Formula, System, Method, Minimum bond length from adsorbed-species carbon to surface iridium [Å], d_max(C-C) within the adsorbate [Å]
cyclo[C(CHCH3)CHCHCHCH] adsorbed on Ir(111) precovered with 5.8 O per nm², 1.03 nm² cell, rev-vdW-DF2, 2.15, 1.52